Relaxed structures from a DFT study of the reaction O-H* + Ti(OMe)4 → O-Ti(OMe)3* + MeOH (first ligand exchange) on hydroxylated anatase TiO2(001), with 4.7 terminal OH per nm²

They can include metastable forms and reference structures, such as a clean host or a free molecule. Learned potentials proposed many of the starting structures, and made any amorphous part.

A slab (C4H24O82Ti37), relaxed in r2SCAN+rVV10 with the first 63 atoms held:
147
Lattice="11.3252 0 0 0 11.3252 0 0 0 30" pbc="T T F"
H 8.209 0.358 6
H 1.219 0.565 6.51
H 5.074 3.08 6.616
O 7.602 0.597 6.709
H 11.316 2.146 6.725
O 0.296 0.587 6.818
O 3.492 0.589 6.821
H 3.692 1.567 6.768
H 7.426 2.144 6.76
O 11.254 3.138 6.788
O 4.137 3.077 6.883
O 7.269 3.125 6.881
O 0.017 5.879 7.621
O 3.733 5.895 7.627
O 7.56 5.909 7.598
O 11.28 9.149 7.622
O 3.805 9.166 7.598
O 7.571 9.197 7.658
Ti 11.31 4.165 8.206
Ti 3.755 10.856 8.22
Ti 7.536 10.867 8.233
Ti 3.772 4.221 8.28
Ti 7.527 4.213 8.252
Ti 11.322 10.812 8.269
Ti -0.001 7.499 8.414
Ti 3.772 7.538 8.405
Ti 7.549 7.511 8.417
O 9.453 11.131 8.65
O 5.666 11.151 8.643
O 1.91 3.917 8.657
O 9.411 4.004 8.693
O 5.644 4.198 8.778
O 5.663 7.532 8.775
O 9.434 7.519 8.785
O 1.884 7.566 8.78
O 1.871 10.9 8.752
O 3.765 3.738 10.233
O 7.541 3.722 10.218
O 11.323 3.737 10.187
O 7.551 11.246 10.197
O 11.315 11.25 10.237
O 3.781 11.277 10.204
O 3.774 7.502 10.328
O 7.546 7.479 10.333
O 11.324 7.494 10.337
Ti 1.874 3.714 10.639
Ti 9.431 3.734 10.633
Ti 5.655 11.305 10.639
Ti 9.438 11.298 10.65
Ti 5.659 3.75 10.664
Ti 1.887 7.501 10.727
Ti 5.658 7.518 10.728
Ti 9.437 7.51 10.728
Ti 1.89 11.271 10.658
O 1.876 1.839 11.058
O 5.665 1.846 11.06
O 9.434 1.844 11.06
O 1.883 5.615 11.093
O 5.657 5.632 11.125
O 9.435 5.617 11.103
O 1.894 9.389 11.119
O 5.66 9.404 11.093
O 9.427 9.398 11.096
O 5.66 11.283 12.606
O 1.915 3.731 12.659
O 5.679 3.728 12.694
O 9.378 3.735 12.66
O 1.897 7.502 12.689
O 5.65 7.527 12.698
O 9.411 7.505 12.681
O 1.866 11.288 12.655
O 9.459 11.295 12.651
Ti 5.658 9.414 13.034
Ti 9.473 9.416 13.04
Ti 5.664 1.826 13.076
Ti 1.878 1.853 13.095
Ti 9.459 1.875 13.089
Ti 1.905 5.599 13.1
Ti 5.655 5.592 13.111
Ti 9.388 5.606 13.091
Ti 1.835 9.408 13.054
O 7.551 9.431 13.434
O 11.317 9.365 13.439
O 3.76 9.45 13.444
O 3.795 1.827 13.501
O 7.563 1.785 13.506
O 11.318 1.892 13.465
O 11.303 5.602 13.491
O 3.78 5.652 13.528
O 7.519 5.663 13.557
O 5.681 1.455 14.987
O 1.924 1.715 15.025
O 9.448 9.299 14.998
O 1.858 9.381 15.028
O 5.66 9.444 15.002
O 9.412 1.867 15.11
O 9.415 5.743 15.06
O 1.898 5.782 15.054
O 5.629 5.755 15.113
Ti 3.755 9.44 15.331
Ti 7.553 9.398 15.33
Ti 11.28 5.695 15.423
Ti 3.79 1.432 15.476
Ti 7.568 1.415 15.456
Ti 0.009 1.698 15.52
Ti 3.763 6.069 15.511
Ti 11.304 9.445 15.458
Ti 7.519 6.043 15.557
O 0.163 3.79 15.71
O 11.266 11.23 15.652
O 0.07 7.515 15.995
O 3.767 7.747 16.078
O 7.534 7.749 16.133
O 3.719 11.065 16.144
O 7.662 11.059 16.095
H 0.66 3.689 16.538
O 4.011 2.529 16.864
O 7.183 2.529 16.889
H 3.836 3.496 17.026
O 7.579 5.078 17.04
H 6.232 2.527 17.102
H 7.497 4.083 17.058
O 3.652 5.088 17.09
O 0.362 1.929 17.343
O 11.05 5.623 17.471
O 11.129 9.389 17.491
H 0.778 1.178 17.775
H 9.875 3.961 17.817
H 3.082 5.468 17.772
Ti 0.036 7.486 17.932
H 10.204 11.188 17.902
C 10.569 4.607 18.352
H 2.584 9.316 18.433
C 10.75 10.399 18.416
O 1.692 7.456 18.641
H 0.079 4.006 18.714
H 8.277 6.687 18.795
H 3.67 7.969 18.817
H 8.293 8.454 18.931
H 0.318 10.818 18.892
C 2.681 8.39 19.013
H 10.062 5.078 19.194
O 10.118 7.529 19.23
H 10.128 9.959 19.197
C 8.71 7.529 19.343
H 2.593 8.625 20.077
H 8.439 7.457 20.399

A slab (H12O78Ti36), relaxed in r2SCAN+rVV10 with the first 63 atoms held:
126
Lattice="11.3252 0 0 0 11.3252 0 0 0 30" pbc="T T F"
H 8.209 0.358 6
H 1.219 0.565 6.51
H 5.074 3.08 6.616
O 7.602 0.597 6.709
H 11.316 2.146 6.725
O 0.296 0.587 6.818
O 3.492 0.589 6.821
H 3.692 1.567 6.768
H 7.426 2.144 6.76
O 11.254 3.138 6.788
O 4.137 3.077 6.883
O 7.269 3.125 6.881
O 0.017 5.879 7.621
O 3.733 5.895 7.627
O 7.56 5.909 7.598
O 11.28 9.149 7.622
O 3.805 9.166 7.598
O 7.571 9.197 7.658
Ti 11.31 4.165 8.206
Ti 3.755 10.856 8.22
Ti 7.536 10.867 8.233
Ti 3.772 4.221 8.28
Ti 7.527 4.213 8.252
Ti 11.322 10.812 8.269
Ti -0.001 7.499 8.414
Ti 3.772 7.538 8.405
Ti 7.549 7.511 8.417
O 9.453 11.131 8.65
O 5.666 11.151 8.643
O 1.91 3.917 8.657
O 9.411 4.004 8.693
O 5.644 4.198 8.778
O 5.663 7.532 8.775
O 9.434 7.519 8.785
O 1.884 7.566 8.78
O 1.871 10.9 8.752
O 3.765 3.738 10.233
O 7.541 3.722 10.218
O 11.323 3.737 10.187
O 7.551 11.246 10.197
O 11.315 11.25 10.237
O 3.781 11.277 10.204
O 3.774 7.502 10.328
O 7.546 7.479 10.333
O 11.324 7.494 10.337
Ti 1.874 3.714 10.639
Ti 9.431 3.734 10.633
Ti 5.655 11.305 10.639
Ti 9.438 11.298 10.65
Ti 5.659 3.75 10.664
Ti 1.887 7.501 10.727
Ti 5.658 7.518 10.728
Ti 9.437 7.51 10.728
Ti 1.89 11.271 10.658
O 1.876 1.839 11.058
O 5.665 1.846 11.06
O 9.434 1.844 11.06
O 1.883 5.615 11.093
O 5.657 5.632 11.125
O 9.435 5.617 11.103
O 1.894 9.389 11.119
O 5.66 9.404 11.093
O 9.427 9.398 11.096
O 1.887 11.29 12.649
O 5.65 11.298 12.629
O 9.427 11.289 12.629
O 1.871 3.716 12.67
O 5.656 3.727 12.695
O 9.444 3.722 12.681
O 1.888 7.499 12.694
O 5.657 7.529 12.673
O 9.434 7.506 12.689
Ti 1.883 9.405 13.038
Ti 5.652 9.422 13.027
Ti 9.43 9.41 13.026
Ti 1.881 1.846 13.102
Ti 5.647 1.855 13.105
Ti 9.43 1.855 13.088
Ti 1.885 5.589 13.113
Ti 5.663 5.617 13.107
Ti 9.443 5.595 13.127
O 3.769 9.411 13.429
O 7.542 9.39 13.421
O 11.318 9.386 13.421
O 7.544 1.806 13.515
O 11.314 1.796 13.523
O 3.772 5.613 13.527
O 7.551 5.599 13.548
O 3.762 1.824 13.552
O 0.008 5.612 13.567
O 5.651 6.027 15.009
O 5.657 9.436 14.98
O 9.428 9.442 14.975
O 1.877 9.457 14.985
O 5.675 1.649 15.063
O 9.421 1.644 15.053
O 1.855 1.681 15.079
O 1.92 5.819 15.087
O 9.43 5.85 15.074
Ti 3.768 9.442 15.348
Ti 7.542 9.394 15.337
Ti 11.317 9.4 15.338
Ti 0.001 1.409 15.501
Ti 3.767 1.445 15.548
Ti 7.551 1.395 15.485
Ti 0.003 6.058 15.549
Ti 3.774 6.117 15.486
Ti 7.544 6.081 15.51
O 0.004 7.779 16.123
O 3.747 7.795 16.118
O 7.564 7.784 16.141
O 7.531 11.067 16.115
O 11.292 11.07 16.113
O 3.772 11.072 16.15
O 4.081 5.024 16.938
O 7.348 5.009 16.907
O 7.612 2.44 17.03
O 3.785 2.467 16.977
O 11.169 2.482 16.996
H 3.796 3.462 17.037
H 7.503 4.028 16.991
O 0.033 5.048 16.977
H 0.045 4.055 17.054
H 5.003 5.067 17.245
H 10.354 2.369 17.504
H 7.01 2.161 17.732

A slab (C3H20O81Ti37), relaxed in r2SCAN+rVV10 with the first 63 atoms held:
141
Lattice="11.3252 0 0 0 11.3252 0 0 0 30" pbc="T T F"
H 8.209 0.358 6
H 1.219 0.565 6.51
H 5.074 3.08 6.616
O 7.602 0.597 6.709
H 11.316 2.146 6.725
O 0.296 0.587 6.818
O 3.492 0.589 6.821
H 3.692 1.567 6.768
H 7.426 2.144 6.76
O 11.254 3.138 6.787
O 4.137 3.077 6.883
O 7.269 3.125 6.881
O 0.017 5.879 7.621
O 3.733 5.895 7.627
O 7.56 5.909 7.598
O 11.28 9.149 7.622
O 3.805 9.166 7.598
O 7.571 9.197 7.658
Ti 11.31 4.165 8.206
Ti 3.755 10.856 8.22
Ti 7.536 10.867 8.233
Ti 3.772 4.221 8.28
Ti 7.527 4.213 8.252
Ti 11.322 10.812 8.269
Ti -0.001 7.499 8.414
Ti 3.772 7.538 8.405
Ti 7.549 7.511 8.417
O 5.666 11.151 8.643
O 1.909 3.917 8.657
O 9.411 4.004 8.693
O 9.453 11.131 8.65
O 5.644 4.198 8.778
O 5.663 7.532 8.775
O 9.434 7.519 8.785
O 1.884 7.566 8.78
O 1.871 10.9 8.752
O 3.765 3.738 10.233
O 7.541 3.722 10.218
O 11.323 3.737 10.187
O 7.551 11.246 10.197
O 11.315 11.25 10.237
O 3.781 11.277 10.204
O 3.774 7.502 10.328
O 7.546 7.479 10.333
O 11.324 7.494 10.337
Ti 1.874 3.714 10.639
Ti 9.431 3.734 10.633
Ti 5.655 11.305 10.639
Ti 9.438 11.298 10.65
Ti 5.659 3.75 10.664
Ti 1.887 7.501 10.727
Ti 5.658 7.518 10.728
Ti 9.437 7.509 10.728
Ti 1.89 11.271 10.658
O 1.876 1.839 11.058
O 5.665 1.846 11.059
O 9.434 1.844 11.06
O 1.883 5.615 11.093
O 5.657 5.631 11.125
O 9.435 5.617 11.103
O 1.894 9.389 11.119
O 5.66 9.404 11.093
O 9.427 9.398 11.096
O 5.651 11.285 12.605
O 9.442 11.3 12.641
O 1.883 3.721 12.667
O 5.66 3.722 12.698
O 9.424 3.726 12.673
O 1.907 7.5 12.691
O 5.659 7.52 12.693
O 9.402 7.51 12.682
O 1.894 11.297 12.654
Ti 1.899 9.417 13.032
Ti 5.661 9.41 13.025
Ti 9.427 9.423 13.021
Ti 5.657 1.829 13.079
Ti 1.886 1.863 13.114
Ti 9.447 1.877 13.103
Ti 1.875 5.605 13.117
Ti 5.655 5.595 13.121
Ti 9.421 5.611 13.111
O -0.001 9.363 13.377
O 3.782 9.413 13.429
O 7.541 9.42 13.422
O 3.773 1.827 13.535
O 7.562 1.8 13.508
O 11.323 1.813 13.542
O 3.77 5.631 13.546
O 11.312 5.615 13.513
O 7.527 5.624 13.562
O 5.68 1.432 14.973
O 5.663 9.445 14.991
O 9.432 9.416 14.965
O 1.892 9.466 14.975
O 1.905 1.745 15.105
O 9.413 1.796 15.117
O 1.883 5.798 15.081
O 5.637 5.822 15.104
O 9.423 5.836 15.05
Ti 0.001 9.352 15.268
Ti 3.773 9.421 15.345
Ti 7.55 9.405 15.339
Ti 3.8 1.406 15.512
Ti 7.558 1.396 15.467
Ti 0.016 1.57 15.536
Ti 11.289 5.803 15.518
Ti 3.761 6.065 15.51
Ti 7.539 6.061 15.544
O 0.036 7.677 15.868
O 11.299 11.167 15.897
O 0.036 3.896 15.979
O 3.74 7.763 16.105
O 7.556 7.773 16.137
O 7.617 11.056 16.13
O 3.744 11.052 16.163
O 4.137 2.457 16.919
O 7.162 2.508 16.894
H 4.045 3.458 16.93
H 7.494 4.059 17.007
O 3.715 4.976 16.98
O 7.616 5.048 16.993
H 6.208 2.487 17.104
O 0.01 1.917 17.484
H 2.902 4.821 17.519
O 10.963 5.755 17.503
Ti 0.022 3.878 17.855
H 9.592 7.205 18
H 11.14 1.19 18.079
C 10.514 6.767 18.388
O 1.714 4.075 18.522
H 11.278 7.542 18.473
O 10.199 3.709 19.222
H 2.795 2.482 19.257
H 8.431 2.653 19.273
H 8.274 4.414 19.386
H 10.325 6.323 19.367
C 2.342 3.413 19.607
C 8.883 3.558 19.69
H 3.128 4.058 20.007
H 1.62 3.2 20.4
H 8.895 3.487 20.781

A slab (C3H20O81Ti37), relaxed in r2SCAN+rVV10 with the first 63 atoms held:
141
Lattice="11.3252 0 0 0 11.3252 0 0 0 30" pbc="T T F"
H 8.209 0.358 6
H 1.219 0.565 6.51
H 5.074 3.08 6.616
O 7.602 0.597 6.709
H 11.316 2.146 6.725
O 0.296 0.587 6.818
O 3.492 0.589 6.821
H 3.692 1.567 6.768
H 7.426 2.144 6.76
O 11.254 3.138 6.787
O 4.137 3.077 6.883
O 7.269 3.125 6.881
O 0.017 5.879 7.621
O 3.733 5.895 7.627
O 7.56 5.909 7.598
O 11.28 9.149 7.622
O 3.805 9.166 7.598
O 7.571 9.197 7.658
Ti 11.31 4.165 8.206
Ti 3.755 10.856 8.22
Ti 7.536 10.867 8.233
Ti 3.772 4.221 8.28
Ti 7.527 4.213 8.252
Ti 11.322 10.812 8.269
Ti -0.001 7.499 8.414
Ti 3.772 7.538 8.405
Ti 7.549 7.511 8.417
O 5.666 11.151 8.643
O 1.909 3.917 8.657
O 9.411 4.004 8.693
O 9.453 11.131 8.65
O 5.644 4.198 8.778
O 5.663 7.532 8.775
O 9.434 7.519 8.785
O 1.884 7.566 8.78
O 1.871 10.9 8.752
O 3.765 3.738 10.233
O 7.541 3.722 10.218
O 11.323 3.737 10.187
O 7.551 11.246 10.197
O 11.315 11.25 10.237
O 3.781 11.277 10.204
O 3.774 7.502 10.328
O 7.546 7.479 10.333
O 11.324 7.494 10.337
Ti 1.874 3.714 10.639
Ti 9.431 3.734 10.633
Ti 5.655 11.305 10.639
Ti 9.438 11.298 10.65
Ti 5.659 3.75 10.664
Ti 1.887 7.501 10.727
Ti 5.658 7.518 10.728
Ti 9.437 7.509 10.728
Ti 1.89 11.271 10.658
O 1.876 1.839 11.058
O 5.665 1.846 11.059
O 9.434 1.844 11.06
O 1.883 5.615 11.093
O 5.657 5.631 11.125
O 9.435 5.617 11.103
O 1.894 9.389 11.119
O 5.66 9.404 11.093
O 9.427 9.398 11.096
O 5.65 11.285 12.605
O 9.441 11.3 12.641
O 1.883 3.721 12.667
O 5.66 3.722 12.698
O 9.422 3.726 12.673
O 1.906 7.5 12.691
O 5.658 7.52 12.693
O 9.401 7.51 12.682
O 1.893 11.296 12.654
Ti 1.898 9.416 13.032
Ti 5.66 9.41 13.025
Ti 9.426 9.423 13.021
Ti 5.658 1.83 13.079
Ti 1.887 1.863 13.114
Ti 9.447 1.877 13.103
Ti 1.873 5.604 13.118
Ti 5.655 5.595 13.122
Ti 9.419 5.61 13.112
O 3.781 9.413 13.429
O 7.54 9.42 13.421
O 11.323 9.364 13.377
O 3.772 1.826 13.535
O 7.56 1.799 13.508
O 11.322 1.814 13.541
O 3.769 5.631 13.546
O 11.312 5.615 13.513
O 7.526 5.624 13.562
O 5.679 1.434 14.975
O 5.662 9.444 14.991
O 9.432 9.416 14.965
O 1.891 9.464 14.975
O 1.905 1.746 15.104
O 9.412 1.797 15.116
O 1.882 5.796 15.082
O 5.637 5.823 15.104
O 9.422 5.835 15.05
Ti 0 9.354 15.267
Ti 3.773 9.419 15.345
Ti 7.549 9.404 15.339
Ti 3.799 1.406 15.513
Ti 7.557 1.396 15.467
Ti 0.015 1.573 15.533
Ti 11.289 5.806 15.519
Ti 3.761 6.065 15.51
Ti 7.539 6.061 15.545
O 0.034 7.676 15.868
O 11.298 11.168 15.889
O 0.032 3.889 15.977
O 3.738 7.762 16.106
O 7.558 7.773 16.139
O 7.616 11.056 16.129
O 3.743 11.051 16.161
O 4.133 2.454 16.924
O 7.165 2.506 16.897
H 4.046 3.454 16.935
H 7.493 4.058 17.008
O 3.716 4.975 16.977
O 7.614 5.048 16.993
H 6.211 2.484 17.11
O 0.011 1.909 17.483
H 2.9 4.813 17.512
O 10.968 5.75 17.5
Ti 0.027 3.869 17.85
H 9.703 7.291 18.003
H 11.141 1.181 18.077
C 10.571 6.766 18.405
O 1.72 4.076 18.511
H 0.067 7.471 18.546
O 10.207 3.709 19.221
H 8.42 2.685 19.258
H 2.752 2.519 19.38
H 8.296 4.445 19.402
H 10.312 6.306 19.361
C 2.34 3.496 19.645
C 8.889 3.573 19.69
H 3.155 4.146 19.973
H 1.622 3.386 20.464
H 8.903 3.482 20.779

A slab (C3H20O81Ti37), relaxed in r2SCAN+rVV10 with the first 63 atoms held:
141
Lattice="11.3252 0 0 0 11.3252 0 0 0 30" pbc="T T F"
H 8.209 0.358 6
H 1.219 0.565 6.51
H 5.074 3.08 6.616
O 7.602 0.597 6.709
H 11.316 2.146 6.725
O 0.296 0.587 6.818
O 3.492 0.589 6.821
H 3.692 1.567 6.768
H 7.426 2.144 6.76
O 11.254 3.138 6.787
O 4.137 3.077 6.883
O 7.269 3.125 6.881
O 0.017 5.879 7.621
O 3.733 5.895 7.627
O 7.56 5.909 7.598
O 11.28 9.149 7.622
O 3.805 9.166 7.598
O 7.571 9.197 7.658
Ti 11.31 4.165 8.206
Ti 3.755 10.856 8.22
Ti 7.536 10.867 8.233
Ti 3.772 4.221 8.28
Ti 7.527 4.213 8.252
Ti 11.322 10.812 8.269
Ti -0.001 7.499 8.414
Ti 3.772 7.538 8.405
Ti 7.549 7.511 8.417
O 5.666 11.151 8.643
O 1.909 3.917 8.657
O 9.411 4.004 8.693
O 9.453 11.131 8.65
O 5.644 4.198 8.778
O 5.663 7.532 8.775
O 9.434 7.519 8.785
O 1.884 7.566 8.78
O 1.871 10.9 8.752
O 3.765 3.738 10.233
O 7.541 3.722 10.218
O 11.323 3.737 10.187
O 7.551 11.246 10.197
O 11.315 11.25 10.237
O 3.781 11.277 10.204
O 3.774 7.502 10.328
O 7.546 7.479 10.333
O 11.324 7.494 10.337
Ti 1.874 3.714 10.639
Ti 9.431 3.734 10.633
Ti 5.655 11.305 10.639
Ti 9.438 11.298 10.65
Ti 5.659 3.75 10.664
Ti 1.887 7.501 10.727
Ti 5.658 7.518 10.728
Ti 9.437 7.509 10.728
Ti 1.89 11.271 10.658
O 1.876 1.839 11.058
O 5.665 1.846 11.059
O 9.434 1.844 11.06
O 1.883 5.615 11.093
O 5.657 5.631 11.125
O 9.435 5.617 11.103
O 1.894 9.389 11.119
O 5.66 9.404 11.093
O 9.427 9.398 11.096
O 5.642 11.294 12.622
O 9.428 11.298 12.635
O 1.89 3.713 12.666
O 5.663 3.722 12.697
O 9.418 3.719 12.673
O 1.914 7.498 12.69
O 5.662 7.526 12.685
O 9.418 7.507 12.688
O 1.875 11.292 12.652
Ti 1.89 9.409 13.031
Ti 5.654 9.416 13.022
Ti 9.421 9.419 13.019
Ti 5.637 1.849 13.087
Ti 1.86 1.857 13.104
Ti 9.421 1.872 13.094
Ti 1.903 5.598 13.119
Ti 5.677 5.611 13.126
Ti 9.451 5.606 13.124
O 3.774 9.399 13.425
O 7.536 9.4 13.415
O 11.318 9.351 13.376
O 3.751 1.795 13.524
O 7.528 1.774 13.519
O 11.3 1.805 13.531
O 0.016 5.594 13.519
O 3.793 5.615 13.553
O 7.562 5.616 13.556
O 1.882 9.457 14.976
O 5.656 9.465 14.986
O 9.424 9.472 14.961
O 5.635 1.642 15.053
O 1.876 1.757 15.105
O 9.386 1.795 15.098
O 1.907 5.802 15.07
O 9.462 5.807 15.071
O 5.684 5.942 15.053
Ti 11.315 9.346 15.265
Ti 3.766 9.434 15.338
Ti 7.544 9.425 15.329
Ti 3.756 1.438 15.501
Ti 7.541 1.438 15.487
Ti 11.296 1.568 15.525
Ti 0.026 5.784 15.533
Ti 3.799 6.108 15.524
Ti 7.574 6.091 15.53
O 11.31 7.665 15.861
O 11.304 11.164 15.883
O 0.01 3.85 15.991
O 3.744 7.815 16.138
O 7.592 7.808 16.13
O 3.726 11.094 16.128
O 7.557 11.097 16.109
O 3.866 2.521 16.986
O 7.299 2.518 16.988
H 4.025 4.136 16.974
H 7.547 4.087 17.016
O 3.9 5.119 16.981
O 7.589 5.082 16.978
H 6.387 2.489 17.315
O 11.141 1.874 17.467
O 0.211 5.727 17.538
H 3.071 2.684 17.551
Ti 0.18 3.792 17.857
H 11.114 1.122 18.061
H 1.143 7.372 18.348
H 10.687 7.406 18.376
O 1.868 3.493 18.513
C 0.242 6.772 18.495
O 10.393 3.924 19.252
H 8.673 5.058 19.327
H 8.436 3.304 19.369
H 2.967 5.018 19.358
H 0.247 6.34 19.498
C 2.482 4.083 19.647
C 9.079 4.119 19.713
H 3.239 3.398 20.037
H 1.743 4.272 20.432
H 9.083 4.14 20.806

A slab (C3H20O81Ti37), relaxed in r2SCAN+rVV10 with the first 63 atoms held:
141
Lattice="11.3252 0 0 0 11.3252 0 0 0 30" pbc="T T F"
H 8.209 0.358 6
H 1.219 0.565 6.51
H 5.074 3.08 6.616
O 7.602 0.597 6.709
H 11.316 2.146 6.725
O 0.296 0.587 6.818
O 3.492 0.589 6.821
H 3.692 1.567 6.768
H 7.426 2.144 6.76
O 11.254 3.138 6.788
O 4.137 3.077 6.883
O 7.269 3.125 6.881
O 0.017 5.879 7.621
O 3.733 5.895 7.627
O 7.56 5.909 7.598
O 11.28 9.149 7.622
O 3.805 9.166 7.598
O 7.571 9.197 7.658
Ti 11.31 4.165 8.206
Ti 3.755 10.856 8.22
Ti 7.536 10.867 8.233
Ti 3.772 4.221 8.28
Ti 7.527 4.213 8.252
Ti 11.322 10.812 8.269
Ti -0.001 7.499 8.414
Ti 3.772 7.538 8.405
Ti 7.549 7.511 8.417
O 9.453 11.131 8.65
O 5.666 11.151 8.643
O 1.91 3.917 8.657
O 9.411 4.004 8.693
O 5.644 4.198 8.778
O 5.663 7.532 8.775
O 9.434 7.519 8.785
O 1.884 7.566 8.78
O 1.871 10.9 8.752
O 3.765 3.738 10.233
O 7.541 3.722 10.218
O 11.323 3.737 10.187
O 7.551 11.246 10.197
O 11.315 11.25 10.237
O 3.781 11.277 10.204
O 3.774 7.502 10.328
O 7.546 7.479 10.333
O 11.324 7.494 10.337
Ti 1.874 3.714 10.639
Ti 9.431 3.734 10.633
Ti 5.655 11.305 10.639
Ti 9.438 11.298 10.65
Ti 5.659 3.75 10.664
Ti 1.887 7.501 10.727
Ti 5.658 7.518 10.728
Ti 9.437 7.51 10.728
Ti 1.89 11.271 10.658
O 1.876 1.839 11.058
O 5.665 1.846 11.06
O 9.434 1.844 11.06
O 1.883 5.615 11.093
O 5.657 5.632 11.125
O 9.435 5.617 11.103
O 1.894 9.389 11.119
O 5.66 9.404 11.093
O 9.427 9.398 11.096
O 5.651 11.285 12.604
O 9.443 11.3 12.641
O 1.884 3.721 12.667
O 5.661 3.722 12.698
O 9.422 3.726 12.673
O 1.907 7.5 12.691
O 5.659 7.52 12.694
O 9.402 7.51 12.682
O 1.894 11.296 12.654
Ti 1.899 9.416 13.032
Ti 5.661 9.41 13.025
Ti 9.427 9.422 13.022
Ti 5.659 1.829 13.078
Ti 1.887 1.863 13.114
Ti 9.448 1.876 13.103
Ti 1.875 5.605 13.118
Ti 5.655 5.595 13.122
Ti 9.42 5.61 13.111
O -0.001 9.362 13.378
O 3.782 9.414 13.43
O 7.541 9.42 13.422
O 3.774 1.826 13.533
O 7.561 1.801 13.508
O 11.323 1.816 13.541
O 3.77 5.631 13.546
O 11.312 5.615 13.513
O 7.526 5.625 13.562
O 5.68 1.429 14.972
O 9.423 5.834 15.05
O 5.663 9.444 14.991
O 9.433 9.415 14.966
O 1.892 9.464 14.976
O 1.906 1.745 15.102
O 9.413 1.797 15.117
O 1.883 5.796 15.081
O 5.637 5.821 15.105
Ti 0.001 9.352 15.269
Ti 3.773 9.42 15.346
Ti 7.55 9.405 15.339
Ti 3.8 1.406 15.51
Ti 7.558 1.395 15.466
Ti 0.016 1.574 15.534
Ti 11.289 5.801 15.517
Ti 3.761 6.065 15.512
Ti 7.54 6.06 15.545
O 0.035 7.674 15.868
O 11.299 11.169 15.89
O 0.035 3.889 15.978
O 3.74 7.762 16.105
O 7.557 7.773 16.137
O 7.618 11.056 16.13
O 3.742 11.052 16.162
O 4.137 2.459 16.916
O 7.16 2.508 16.892
H 4.044 3.459 16.929
H 7.493 4.057 17.006
O 3.713 4.977 16.982
O 7.616 5.047 16.994
H 6.205 2.488 17.101
O 0.02 1.913 17.484
H 2.901 4.823 17.523
O 10.959 5.748 17.5
Ti 0.023 3.874 17.855
H 9.708 7.318 17.947
H 11.161 1.181 18.076
C 10.533 6.761 18.395
O 1.713 4.079 18.528
H 0.038 7.44 18.6
H 2.778 2.464 19.242
O 10.204 3.696 19.225
H 8.47 2.584 19.255
H 10.2 6.294 19.323
H 8.257 4.337 19.382
C 2.343 3.401 19.601
C 8.891 3.499 19.682
H 3.143 4.032 19.996
H 1.625 3.196 20.401
H 8.899 3.418 20.773
